r2SCAN predicts that an O vacancy with 2 neighboring O replaced by 2 N, near the a-HfO2/a-SiO2 interface (0.3 Å into the amorphous HfO2 from interface 1) (remark: one site in one model; a metastable level in HSE06; includes a wider rearrangement of the stack; the same calculation in HSE06 missed its lab check) has a trap energy ET − EV for the +1/0 transition, with respect to the a-HfO2 valence band of 0.60 eV, a trap energy ET − EV for the 0/-1 transition, with respect to the a-HfO2 valence band of 4.30 eV and a trap energy ET − EV for the -1/-2 transition, with respect to the a-HfO2 valence band of 3.32 eV.